double perovskite Sr2AlTaO6 (space group Fm-3m, no. 225)
functional: r²SCAN, of the electrons alone, at long wavelengths
optical index n: 2.004
Δn: 0.000

ZrGaSb (space group Cmcm, no. 63)
functional: DFT (r2SCAN)
net magnetization: 0.00 μB/atom

Co3BeSi2 (space group P-3m1)
functional: DFT-PBE
net magnetization: 0.22 μB/atom

rock-salt NaF (space group Fm-3m), (100) surface
functional: DFT (r2SCAN)
ionization potential (IP): 7.21 eV

SrAl2S4 (space group P21)
functional: DFT (r2SCAN)
net magnetization: 0.00 μB/atom

BiScO3 (space group R-3, no. 148), (0001) slab
functional: r²SCAN+D4
surface energy σ: 0.17 J/m²

GaSe with 10^16.6 cadmium dopant atoms per cubic centimetre, synthesized at 740 °C with the anion share set to 1
functional: HSE06 defect energies in mass action
common logarithm of the number of holes per cubic centimeter: 15.55
log10(compensating charge concentration [cm^-3]): 13.62
supersaturation expressed as a chemical potential difference: -0.0349 eV

NaLiIBr (space group P3m1, no. 156)
functional: hybrid DFT (HSE06)
V/N: 34.4 Å^3/atom

Zr2Pt2GaSb (space group Pmc21)
functional: DFT (r2SCAN)
remark: the magnetic order is undecided
net magnetization: 0.09 μB/atom

KRhIn3 (space group Pm-3m, no. 221), (2 1 0) slab
functional: DFT (r2SCAN)
surface energy σ: 0.66 J/m²

WC–HfO2–SiO2 trilayer (HfO2 thickness 2.6 nm, SiO2 thickness 0.4 nm, cap-plane Y count 1, O-plane N count 2)
functional: PBEsol interface line-up with HSE06 oxide band edges
effective workfunction: 4.49 eV

LaRh2Si2 (space group I4/mmm, no. 139), (0 0 1) slab
functional: r²SCAN+rVV10
surface energy σ: 1.59 J/m²

ScZrBBr2 (space group R3m, no. 160)
functional: rev-vdW-DF2
V/N: 21.1 Å^3/atom

AgCuO2 (space group C2/m, no. 12), (1 0 0) slab
functional: r²SCAN+rVV10
workfunction: 5.86 eV

CeSF (space group P4/nmm)
functional: DFT (r2SCAN)
remark: the magnetic order is undecided
net magnetization: 0.33 μB/atom

BP with 10^20.37 beryllium dopant atoms per cubic centimetre, synthesized at 1100 °C with the anion share set to 0.35
functional: VASP (PBEsol)
remark: in holes, at the solubility limit
log₁₀(doping limit/cm⁻³): 19.74